{"compound": "CaAg2ZrF8", "space_group": "I-4", "system": "(100) surface, ending in F over F and 2 F, from the bulk band edges", "method": "DFT-HSE06", "electron affinity [eV]": 3.00}
{"compound": "Sr2LaCu2GaO7 (310)", "space_group": "Ima2", "system": "Ga termination above O, from the bulk band edges", "method": "DFT-r2SCAN", "electron affinity [eV]": 3.75}
{"compound": "Rb3Sb2Br9", "space_group": "P-3m1", "system": "(10-11) surface, ending in half a plane of Br over RbBr, from the bulk band edges", "method": "DFT-HSE06", "electron affinity [eV]": 3.45}
{"compound": "PbSe (001)", "space_group": "Cmcm", "system": "PbSe termination above PbSe, from the bulk band edges", "method": "r2SCAN+rVV10", "electron affinity [eV]": 3.78, "experimental value": "PbSe (Fm-3m): electron affinity 4.2 eV"}
{"compound": "LN-type ZnTiO3 (11-20)", "system": "2 O termination above O, from the bulk band edges", "method": "DFT-HSE06", "electron affinity [eV]": 3.57}
{"compound": "CuAu-ordered GaAlN2", "space_group": "P-4m2", "system": "(001) surface, ending in half a plane of Ga over N, from the bulk band edges", "method": "DFT-r2SCAN", "electron affinity [eV]": 1.50}
{"compound": "MgB4O7 (210)", "space_group": "Cmcm", "system": "BO (out of B3O6) termination above BO, B2O5 (out of B3O6) and Mg, from the bulk band edges", "method": "DFT-HSE06", "electron affinity [eV]": -0.91}
{"compound": "C7H9BrCuN", "space_group": "C2/c", "system": "(111) surface, ending in H (out of CH2) over half a plane of H, HBr (out of H2Br), half a plane of C2H2, H (out of H2Br), half a plane of H, CH, 2 H, CH (out of CH2), C, 2 C, CuC, 3 H, C, N and CuCH2Br, from the bulk band edges", "method": "DFT-HSE06", "electron affinity [eV]": 2.23}
{"compound": "Bi3O2Se3", "space_group": "I4/mmm", "system": "(101) surface, ending in Bi over O, Se and Bi, from the bulk band edges", "method": "r2SCAN+rVV10", "electron affinity [eV]": 3.96}
{"compound": "half-Heusler ZrRhBi (100)", "system": "half a plane of Rh termination above ZrBi, from the bulk band edges", "method": "DFT-r2SCAN", "electron affinity [eV]": 3.02}
{"compound": "ordered Mg0.5Zn0.5Se (100)", "space_group": "P-4m2", "system": "MgSe termination above ZnSe, from the bulk band edges", "method": "r2SCAN+rVV10", "electron affinity [eV]": 3.58}
{"compound": "Ag2InGaSe4 (101)", "space_group": "I-4", "system": "Ag termination above Se and Ag, from the bulk band edges", "method": "r2SCAN+rVV10", "electron affinity [eV]": 4.89}
{"compound": "half-Heusler HfRhSb", "space_group": "F-43m", "system": "(111) surface, ending in Sb over Rh, from the bulk band edges", "method": "DFT-HSE06", "electron affinity [eV]": 3.44}
{"compound": "ordered Hf0.875Zr0.125O2 (001)", "space_group": "P1", "system": "2 O termination above 2 O, 2 Hf and HfZr, from the bulk band edges", "method": "DFT-r2SCAN", "electron affinity [eV]": 3.11}
{"compound": "CaSn2O5 (001)", "space_group": "P-1", "system": "half a plane of Sn termination above O, from the bulk band edges", "method": "DFT-HSE06", "electron affinity [eV]": 4.60}
{"compound": "HfSe3 (130)", "space_group": "Cmcm", "system": "Se termination above Se and HfSe, from the bulk band edges", "method": "r2SCAN+rVV10", "electron affinity [eV]": 4.97}
{"compound": "ordered Mg0.25Zn0.75Se (110)", "space_group": "P-43m", "system": "Zn2Se2 termination above MgZnSe2, from the bulk band edges", "method": "DFT-r2SCAN", "electron affinity [eV]": 4.13}
{"compound": "C2H7GdO8S (010)", "space_group": "P-1", "system": "H (out of HO) termination above C (out of CH2O), H2O (out of CH2O), H, C, O (out of HO) and H, from the bulk band edges", "method": "r2SCAN+rVV10", "electron affinity [eV]": 2.29}
{"compound": "MgHg2Te3", "space_group": "Cmc21", "system": "(100) surface, ending in HgTe over MgTe, from the bulk band edges", "method": "r2SCAN+rVV10", "electron affinity [eV]": 4.68}
{"compound": "KBi2CuS4 (100)", "space_group": "Cmc2_1", "system": "half a plane of KBi2CuS4 termination above KBi2CuS4, from the bulk band edges", "method": "DFT-r2SCAN", "electron affinity [eV]": 3.49}
{"compound": "LaAgTeS", "space_group": "R-3m", "system": "(0001) surface, ending in Ag over Te, from the bulk band edges", "method": "r2SCAN+rVV10", "electron affinity [eV]": 3.55}
{"compound": "Lu2ZnO4 (311)", "space_group": "C2/m", "system": "2 Lu termination above ZnO4, from the bulk band edges", "method": "DFT-r2SCAN", "electron affinity [eV]": 2.07}
{"compound": "Tl2Se3 (001)", "space_group": "C2/c", "system": "Se termination above Tl, from the bulk band edges", "method": "DFT-HSE06", "electron affinity [eV]": 3.48}
{"compound": "zircon-type YPO4 (110)", "system": "2 O termination above YP, from the bulk band edges", "method": "DFT-HSE06", "electron affinity [eV]": 1.15}
{"compound": "calcium ferrite-type CaAl2O4", "space_group": "Pnma", "system": "(101) surface, ending in O (out of AlO) over half a plane of O, Al (out of AlO) and Ca, from the bulk band edges", "method": "DFT-HSE06", "electron affinity [eV]": 1.77}
{"compound": "Ca2(Se2O5)(SeO3)", "space_group": "P-1", "system": "(001)-oriented surface, O termination above SeO, from the bulk band edges", "method": "DFT-r2SCAN", "electron affinity [eV]": 2.68}
{"compound": "chalcopyrite AgGaSe2 (102)", "system": "Se termination above Ag2Ga2Se2, from the bulk band edges", "method": "DFT-r2SCAN", "electron affinity [eV]": 4.82}
{"compound": "HgC4N3H5Cl2 (001)", "space_group": "P2_1/m", "system": "H termination above C and 2 H, from the bulk band edges", "method": "DFT-HSE06", "electron affinity [eV]": 2.64}
{"compound": "TbMoO4F (10-2)", "space_group": "P2_1/c", "system": "O termination above F and 2 O, from the bulk band edges", "method": "DFT-r2SCAN", "remark": "4f levels left out", "electron affinity [eV]": 3.92}
{"compound": "thenardite-type Cd2SiO4 (010)", "system": "2 O termination above Cd, from the bulk band edges", "method": "DFT-r2SCAN", "electron affinity [eV]": 5.44}
{"compound": "fresnoite-type Rb2V3O8 (100)", "system": "O termination above Rb, from the bulk band edges", "method": "r2SCAN+U", "electron affinity [eV]": 3.42}
{"compound": "dolomite-type SrSn(BO3)2", "space_group": "R-3", "system": "(01-12) surface, ending in half a plane of O over B, O, half a plane of O and SrSn, from the bulk band edges", "method": "DFT-HSE06", "electron affinity [eV]": 2.88}